rev-vdW-DF2 gives the surface reaction CN(a) → C(a) + N(a) on the Ir(100) facet a C-N distance in the transition state (breaking bond) of 2.01 Å, a magnitude of the transition state's imaginary frequency (rigid slab) of 525 cm-1, a net Bader charge on the adsorbate in the transition state of -0.90 e and a zero-point correction to the forward barrier of -0.05 eV.